First-principles data

1. B2 FeSi, neutral Fe-site vacancy: r²SCAN E_vac (least electronegative species) 0.53 eV, change in total supercell magnetisation on introducing a vacancy 0.00 Bohr magnetons
2. Zr5Ge3 [P63/mcm, hexagonal], neutral Zr-site vacancy: r²SCAN E_vac (least electronegative species) 2.49 eV, change in total supercell magnetisation on introducing a vacancy 0.00 Bohr magnetons